Calculated properties

LDA gives Cl_S in Ag2CuSbS4 (space group I-42m) (1 in every 16 substituted) (remark: doubtful: it includes the strain energy of another functional's geometry) a substitution energy of -0.87 eV.
PBEsol+DMFT predicts that the (001) surface plane of ScNbP (space group Pnma) (12.3 Å slab) has a theoretical E_g of 0.00 eV.
HLE16 predicts that SnGe3O4 (space group P1) has a theoretical E_g of 2.55 eV.
PBEsol gives Er substituting for Bi in Bi2Si3O9 (space group P63/m) (1 in 4) a theoretical maximum gap around the Fermi energy of 2.583 eV and a theoretical E_gap (HOMO-LUMO) of 0.738 eV.
HSE06 gives the (11-20) surface plane of CdZn3S4 (space group R3m) (5.8 Å slab) an ionization potential (IP) of 6.72 eV.
r2SCAN gives the (100) surface plane of PtPb2 (space group I4/mcm) (13.9 Å slab) a work function φ of 3.66 eV.
HSE06 gives Bi substituting for Sn in BeCu2SnSe4 (space group I-4) (1 in 4) a theoretical maximum gap around the Fermi energy of 0.655 eV and a theoretical E_gap (HOMO-LUMO) of 0.000 eV.
WC gives the (010) surface plane of double perovskite La2NiTiO6 (8.3 Å slab) an EA of 4.22 eV.
PBEsol predicts that Bi_Si (site 8 of 8) in Si4CGe3 (space group Pmm2) (6.25% Bi substitution) has a DOS near E_F (about ±0.4 eV) of 0.128 states/eV per atom.
HSE06 predicts that the (001) surface of RbSb (space group P212121) (6.4 Å film) has an average distance from each atom to its closest neighbor of 3.234 Å, a distance between the top and bottom atomic planes of the slab of 5.041 Å and a smallest interatomic separation of 2.872 Å.
r²SCAN+SOC predicts that the (010) surface plane of BaIn2Ga (space group Amm2) (7.6 Å slab) has a work function φ of 3.51 eV.
vdW-DF2 gives the (10-10) surface plane of In2GaAs2Sb (space group P-3m1) (6.8 Å slab) a theoretical E_g of 0.00 eV.
HSE06 predicts that Al substituting for Ga in BaPd3Ga2 (space group P6/mmm) (1 in 12) has a DOS near E_F (about ±0.4 eV) of 0.247 states/eV per atom.
PBEsol predicts that NiPt3Si4Ge4 (space group P4/mmm) has a V/N of 16.2 Å^3/atom.
r2SCAN predicts that neutral V_Cr in AuInCr4S8 (space group F-43m) (supercell of 28 atoms) has a mean outward displacement of first-shell atoms from the defect site of 0.085 Å and a maximum host-atom displacement Δr_max of 0.197 Å.
PBEsol gives the (100) surface of YAl3O6 (space group C2/c) (9.6 Å film) a theoretical direct gap E_g,dir of 2.733 eV.